* K$_3$Rh$_6$Ge$_2$Sb$_4$ [I4/mmm, #139]: DFT-PBEsol total magnetic moment per atom 0.00 μ_B/atom
* Sm$_2$Ti$_2$O$_5$S$_2$ [I4/mmm, #139]: DFT-r2SCAN density ρ 5.32 g/cc, energy relative to competing phases -41 meV/atom